Simulation summary

* non-crystalline InGaZnO4 formed by cooling at 270 kelvin per picosecond, Ga atom (bonded to 4 O at 1.78 to 1.94 Å), no defects, quench #3: r2SCAN with semicore states (remark: such values missed their lab check; a learned potential made the glass) C_Q (e²qQ/h) of ⁷¹Ga -27.7 MHz